Calculated properties

## TaBa₂O₅ (space group Pnma, #62), (001)-oriented surface, Ba termination above O, from the bulk band edges
DFT (r2SCAN) results
electron affinity: 3.23 eV

## Rh2O3(II)-type Fe₂O₃ (space group Pbcn, #60), (101)-oriented surface, O termination above Fe, from the bulk band edges
hybrid DFT (HSE06) results
electron affinity: 4.10 eV
lab value: Fe2O3 (α, R-3c): electron affinity 4.5 eV

## Sr3Sn2O7 (space group I4/mmm), (100) surface, ending in Sr3Sn2O7 over Sr3Sn2O7, from the bulk band edges
hybrid DFT (HSE06) results
electron affinity: 1.72 eV

## ZnCaO₂ (space group Pnma, #62), (101)-oriented surface, Zn termination above O, from the bulk band edges
hybrid DFT (HSE06) results
electron affinity: 1.43 eV

## CaRb₄Br₆ (space group R3̄c, #167), (112̄0)-oriented surface, 2 Rb termination above 2 Br, from the bulk band edges
hybrid DFT (HSE06) results
electron affinity: 1.01 eV

## Pb4Zr3TiO12 (space group Cm), (010) surface, ending in half a plane of Pb2Zr2O2 over O, from the bulk band edges
hybrid DFT (HSE06) results
electron affinity: 1.52 eV

## ordered Mg₀.₅Cd₀.₅Te (space group I4̄2d, #122), (102)-oriented surface, MgCdTe₂ termination above MgCdTe₂, from the bulk band edges
r²SCAN+rVV10 results
electron affinity: 3.75 eV

## CuSrTeF (space group P4/nmm, #129), (101)-oriented surface, Te termination above CuF, from the bulk band edges
hybrid DFT (HSE06) results
electron affinity: 2.30 eV

## K₂CuCl₄·2H₂O (space group P4₂/mnm, #136), (101)-oriented surface, H termination above Cl, from the bulk band edges
DFT (r2SCAN) results
electron affinity: 4.23 eV

## TaRhSr₄O₈ (space group Cmmm, #65), (010)-oriented surface, 2 O termination above 2 Sr, from the bulk band edges
DFT (r2SCAN) results
electron affinity: 0.97 eV

## SmBO₃ (space group P1̄, #2), (001)-oriented surface, 2 O termination above Sm, from the bulk band edges
hybrid DFT (HSE06) results
remark: 4f levels left out
electron affinity: 0.32 eV

## La₃SbO₇ (space group Cmcm, #63), (001)-oriented surface, La₂O₃ termination above 2 O, from the bulk band edges
DFT (r2SCAN) results
electron affinity: 0.64 eV

## Sm₂SCl₄ (space group C2/c, #15), (311)-oriented surface, 2 Cl termination above SCl, from the bulk band edges
DFT (r2SCAN) results
remark: 4f levels left out
electron affinity: 3.57 eV

## α-Y₂Si₂O₇, (001)-oriented surface, O termination above 2 O, from the bulk band edges
hybrid DFT (HSE06) results
electron affinity: 0.84 eV

## half-Heusler NiTbSb, (100)-oriented surface, TbSb termination above Ni, from the bulk band edges
hybrid DFT (HSE06) results
remark: 4f levels left out
electron affinity: 3.02 eV

## Ag2Al2Te3S (space group C2), (11-1) surface, ending in S over AgAlTe, from the bulk band edges
r²SCAN+rVV10 results
electron affinity: 3.98 eV

## Ti₂BaO₅ (space group Pnma, #62), (010)-oriented surface, Ti2BaO5 termination above Ti2BaO5, from the bulk band edges
DFT (r2SCAN) results
electron affinity: 2.57 eV

## WCdSr₂O₆ (space group P2₁/c, #14), (001)-oriented surface, a half-occupied layer of Sr termination above O, from the bulk band edges
hybrid DFT (HSE06) results
electron affinity: 0.22 eV

## CdMg₂Se₃ (space group Cc, #9), (010)-oriented surface, MgCdSe₂ termination above Mg₂Se₂, from the bulk band edges
hybrid DFT (HSE06) results
electron affinity: 3.90 eV

## PdDy₂BaO₅ (space group P4/mbm, #127), (101)-oriented surface, Dy termination above 2 O, from the bulk band edges
hybrid DFT (HSE06) results
remark: 4f levels left out
electron affinity: 0.99 eV

## K₃CO₃F (space group R3̄c, #167), (112̄0)-oriented surface, 2 K termination above O, from the bulk band edges
hybrid DFT (HSE06) results
electron affinity: -1.19 eV

## BaAs₂ (space group Pc, #7), (011)-oriented surface, As termination above As, from the bulk band edges
r²SCAN+rVV10 results
electron affinity: 3.13 eV

## MgCu₂GeSe₄ (space group I4̄2m, #121), (110)-oriented surface, Se termination above 2 Cu, from the bulk band edges
DFT (r2SCAN) results
electron affinity: 5.25 eV

## ilmenite-type SnMnO₃, (011̄2)-oriented surface, O termination above O and Mn, from the bulk band edges
r²SCAN+U results
electron affinity: 3.94 eV